First-principles data

fluorine-terminated (0001) surface of α-quartz SiO2 (9.7 F atoms per nm²), etch step (*O)2SiF2 + HF(g) + H2O(g) → (*O)SiF3 + *OH + H2O(g) (HF breaking the Si-O back bond, with H2O as the proton's relay), periodic slab with a lateral area of 1.44 nm² by rev-vdW-DF2//r2SCAN+rVV10 (remark: not checked against measurements) → total adsorption energy of the two co-adsorbed reactants (negative for exothermic adsorption) -0.73 eV, reaction energy from separated reactants to separated products at the most favorable site found -0.32 eV, ΔE_rxn from isolated reactants to adsorbed products (before desorption) -0.51 eV